Q: What does r2SCAN give for TaTiSi2 [Cmmm] (remark: doubtful)?
A: The mean Fermi velocity is 4.786 10⁵ m/s.

Q: What does r2SCAN+D4 give for AuBi2 [Fm-3m]?
A: The mean Fermi velocity is 13.16 10⁵ m/s.

Task: estimate the PBEsol+D3(BJ) result for Au1 Ga1 S2 [R3m, rhombohedral] (remark: doubtful).
Answer: mean Fermi velocity 3.262 10⁵ m/s

Q: What does PBE+D3(BJ) give for S2 Ti1 [P-3m1, trigonal]?
A: The mean Fermi velocity is 3.314 10⁵ m/s.

Task: estimate the PBE result for B2 CoAl (remark: doubtful).
Answer: mean Fermi velocity 2.924 10⁵ m/s

Q: What does PBE give for Ag1 In1 Te2 [R3m, rhombohedral] (remark: doubtful)?
A: The mean Fermi velocity is 3.271 10⁵ m/s.

Task: estimate the PBE result for Ni2CuZn [Fm-3m].
Answer: mean Fermi velocity 5.663 10⁵ m/s

Q: What does r2SCAN give for B2 IrAl [Pm-3m]?
A: The mean Fermi velocity is 4.224 10⁵ m/s.

Task: estimate the PBE result for Cu3Au-type VPt₃ (remark: doubtful).
Answer: mean Fermi velocity 2.394 10⁵ m/s

Task: estimate the PBE result for Si1 Ta1 [P6₃/mmc, hexagonal] (remark: doubtful).
Answer: mean Fermi velocity 3.956 10⁵ m/s

Q: What does PBE give for NaCl-type GdSb?
A: The mean Fermi velocity is 7.684 10⁵ m/s and the largest spin moment on one atom is 7.038 μB.

Task: estimate the PBE result for NiAl2 [P-3m1] (remark: doubtful).
Answer: mean Fermi velocity 5.840 10⁵ m/s